DFT results

Task: estimate the HSE06+rVV10 on r2SCAN+rVV10 geometries result for Cu on pristine free-standing 1L h-BN (single atom) (adsorption site, 72-atom periodic sheet).
Answer: highest filled level relative to the vacuum (on the atom's side) -4.19 eV and lowest empty level relative to the vacuum (on the atom's side) -2.34 eV